{"formula": "InBa2SbS5", "sg": "Pnma", "xc": "DD-r²SCANH with spin-orbit coupling", "excess of the least direct gap over the band gap by DD-r2SCANH [eV]": 0.00}
{"formula": "BaLaAuS3", "sg": "Cmcm", "xc": "DD-r²SCANH with spin-orbit coupling", "excess of the least direct gap over the band gap by DD-r2SCANH [eV]": 0.16}
{"formula": "niningerite (magnesium monosulfide)", "xc": "DD-r²SCANH", "excess of the least direct gap over the band gap by DD-r2SCANH [eV]": 1.19}
{"formula": "Ra3Si4P6", "sg": "P2_1/m", "xc": "DD-r²SCANH with spin-orbit coupling", "excess of the least direct gap over the band gap by DD-r2SCANH [eV]": 0.00}